DFT results

With GGA-PBE, we obtain for neutral Gaᵢ in trigonal Ga₂CO (space group P3m1, No. 156) (supercell size: 36 atoms) a density of states within about 0.4 eV of the Fermi energy of 0.066 states/eV per atom. Calculations on cubic Y₄MgZnS₈ (space group F4̄3m, No. 216) with GGA-PBEsol yield an optical birefringence (extraordinary minus ordinary) of 0.000.